{"formula": "NH₂⁺ + WCl₂ + 2e⁻ fragmentation channel of gas-phase WCl₂(NH₂) under electron impact", "xc": "ωB97M-V//ωB97X-D3(BJ)", "remark": "not checked against measurements; a ground state's spin is unsure", "thermodynamic threshold energy at 0 K [eV]": 15.39}
{"formula": "gas-phase dissociative ionization e⁻ + c-C2H4O → C2H3O⁺ (SMILES [CH]1CO1) + H + 2 e⁻", "case": "parent molecule: ethylene oxide", "xc": "r2SCAN-D4//ωB97X-D3(BJ)", "thermodynamic threshold energy at 0 K [eV]": 11.94}
{"formula": "C₂H₄⁺ + WOCl₄ + 2e⁻ fragmentation channel of gas-phase WOCl₄(C₂H₄) under electron impact", "xc": "ωB97M-V//ωB97X-D3(BJ)", "remark": "not checked against measurements", "thermodynamic threshold energy at 0 K [eV]": 10.51}
{"formula": "gas-phase dissociative electron attachment e⁻ + MoMeCl → MoMe⁻ + Cl", "xc": "PBE0-D3(BJ)//ωB97X-D3(BJ)", "remark": "not checked against measurements", "thermodynamic threshold energy at 0 K [eV]": 3.64}